Computed values

Compound	Space group	Functional	Remark	Electron band mass [m_0]
LuSc2AlO6	R3	mBEEF	doubtful: the cell isn't fully relaxed	2.00
Na6H4IBr	C2/m	r²SCAN	doubtful	0.54
Ba2CaSrTaNbO9	P3m1	r²SCAN	doubtful	0.98
Be2CdZn2Te5	I-4m2	r²SCAN	-	0.20
Lu2Y2GaN5	R-3m	HSE06	-	0.30
Ca4Zn3HgAs4	P1	LDA	-	0.31
KCuAgBiCl6	R3	vdW-DF-cx	doubtful: it relaxed to a cell whose proportions differ from the given one's by over 8%	0.89
beta-RbSiH3	-	r²SCAN	-	0.70
Pb2HfOS3	Immm	r²SCAN	-	0.24
CsO4I	F-43m	r²SCAN-L	-	0.66
ordered AlAs0.25Sb0.75	P-4m2	TPSS	-	0.17
MgHf2O5	Cmcm	r²SCAN	-	0.50
Li2ZnGeS4	I-42m	r²SCAN+SOC	doubtful	0.42
ordered In0.5Ga0.5Se0.25S0.75	Pm	HLE16	-	0.76
ordered Cd0.25Hg0.25Zn0.5S	R3m	PBEsol	-	0.10
RbLiZnSe2	I-4m2	PBEsol	-	0.18
InAl2P2As	Cm	r²SCAN	doubtful	0.33
Cs2CaH2F2	I4/mmm	r²SCAN+D3(BJ)	-	0.61
Cs2SiCl4Br2	I4/mmm	MS-PBEl	-	0.78
HgZn2S3	P63mc	PBEsol	-	0.11
Al2Ga2N3P	Cm	HSE06	-	0.23
ordered Hg0.5Zn0.5Se0.625S0.375	P1	r²SCAN	-	0.07
Zn8S6TeSe	Pm	r²SCAN	-	0.18
K2GeClBr3	Immm	AM05	-	0.17